Compound & Space group & Method & E_f [eV per atom] & expt. \\
\hline
ScBO & R-3m, #166 & DFT (r2SCAN) & -2.1 & - \\
La2PtN2 & I4/mmm, #139 & r2SCAN+rVV10 & -1.5 & - \\
Ti5NbC4 & C2/m, #12 & DFT (r2SCAN) & -0.8 & - \\
RuOs3 & P63/mmc, #194 & revTPSS & 0.0 & - \\
Ti4GaGe3Sb3Te & Pm, #6 & DFT (r2SCAN) & -0.4 & - \\
NaAgNi2V2O8 & P-1, #2 & r2SCAN+U+rVV10 & -1.8 & - \\
CeZnV2O8 & C2/m, #12 & hybrid DFT (HSE06) & -2.5 & - \\
LiHf2N3 & P63/mmc, #194 & DFT (r2SCAN) & -1.6 & - \\
Ni4Al7Se2 & P-3m1 & DFT (r2SCAN) & -0.6 & - \\
YScN2 & R-3m, #166 & hybrid DFT (HSE06) & -1.9 & - \\
Mn4FeB5 & Pnma & DFT (r2SCAN) & -0.4 & - \\
Tl4TiO4 & C2, #5 & r2SCAN+rVV10 & -1.6 & - \\
hafnia & Pa-3, #205 & DFT (r2SCAN) & -3.7 & HfO2 (phase not stated): formation enthalpy = -271.5 kcal/mol (298 K) \\
Na2MgSnSe4 & I-42m, #121 & DFT-PBEsol & -0.9 & - \\
TiTa2Bi & P4/nmm, #129 & DFT (r2SCAN) & -0.1 & - \\
Zr5Pd4CuSn5 & Imm2, #44 & DFT (r2SCAN) & -0.8 & - \\
ZnIn11N12 & P31m & DFT (r2SCAN) & 0.0 & - \\
Tm3AlO6 & P21/c & DFT (r2SCAN) & -3.8 & - \\
Ag6Mn5FeF36 & P-1, #2 & r2SCAN+U & -2.0 & - \\
ZnInGaSnN4 & P-421m & DFT (r2SCAN) & -0.2 & - \\
magnesium fluoride & P-3m1, #164 & r2SCAN+rVV10 & -3.7 & MgF2 (P42/mnm): formation enthalpy = -1124.2 kJ/mol (298 K) \\
WRu2Os & Pmmn, #59 & DFT (r2SCAN) & 0.0 & - \\
Ra3GaN3 & Pnma, #62 & DFT (r2SCAN) & -0.5 & - \\
Ti2Ga5Ge & P-4m2, #115 & DFT (r2SCAN) & -0.4 & - \\
La4Pt6O19 & I23 & DFT (r2SCAN) & -1.8 & - \\
Rh4Hf3Te4 & P-43m, #215 & DFT (r2SCAN) & -0.9 & - \\
lithium stannate & P3112, #151 & DFT (r2SCAN) & -2.1 & - \\
ordered In0.25Al0.75N & Pmn21, #31 & hybrid DFT (HSE06) & -1.1 & - \\
Bi2Cd3OF10 & Pm & r2SCAN+rVV10 & -2.4 & - \\
Th6Pd16Al7 & Fm-3m & DFT (r2SCAN) & -0.9 & - \\
BiInF8 & P-1, #2 & HSE06+D3 & -2.1 & - \\
Nb2Sn3C & P-3m1, #164 & r2SCAN+rVV10 & -0.2 & - \\